Simulation summary

BiCa2Sb2 in Immm, -1.2% biaxial strain parallel to (100)
functional: DFT (r2SCAN)
atomic volume: 30.1 Å3/atom